Calculated properties

r²SCAN predicts that S at the (11-22)[1-100] symmetric tilt grain boundary of hcp Ru (one segregated atom for every 0.95 nm² of boundary) (remark: not checked against measurements; the host has moments that may be an artifact) has a surface segregation energy from a substitutional site in bulk Ru, solute at its most stable site on either fracture surface (negative if bound) of -4.95 eV.